compound, symmetry, case, functional, remark, isotropic hfcc a(³¹P) [MHz], ³¹P anisotropic hyperfine coupling constant b (A∥ = a + 2b) [MHz]
zinc blende GaP, F-43m, "H_i, charge 0, spin 1/2, about C3v symmetry, nucleus: P with 4 Ga at 2.36 Å, 5.96 Å from the atom with the most spin, mean of 3 alike", HSE06 hybrid DFT, this charge is never the stable one; the isotropic part lacks core polarization, 28.1, 3.61